DFT results

Formula & Symmetry & Case & Functional & Result & experiment \\
\hline
chalcopyrite zinc germanium arsenide & - & (1 1 0)-oriented surface, 7.9 Å thin film & PBE & calculated E$_g$ 0.37 eV & bulk ZnGeAs2 (chalcopyrite, I-42d): band gap = 1.15 eV (300 K) \\
MgPtO$_2$ & R$\bar{3}$m & - & PBE & DOS within ~0.4 eV of E$_F$ 0.731 states/eV per atom & - \\